DFT results

The reaction Hf(NMe2)4 → HfC8H24N4(H)* (in which the surface's O-H bond parts, with what it took from the surface in brackets; Hf(NMe2)4 = tetrakis(dimethylamido)hafnium) at a full inhibitor layer of imidazole (bound by imidazole + OH* → C3H3N2* + H2O; 3.3 per nm²) on a-HfO2 with a surface OH coverage of 6.7 per nm² (lateral cell area 1.19 nm², under 10 Pa of gas) was studied in transition-state theory on rev-vdW-DF2//r²SCAN+rVV10 (remark: not checked against measurements; from a constrained structure, not a true saddle; one patch of a glass that a learned potential made; the product can fall back, so it assumes a further step that takes 1 s; the true top may be higher; with estimated vibrations), where its log10(r_net / s⁻¹) per site at 150 °C, competing reactions neglected equals -2.2, its log10(r_net / s⁻¹) per site at 250 °C, competing reactions neglected equals -5.7 and its log10(r_net / s⁻¹) per site at 350 °C, competing reactions neglected equals -8.2.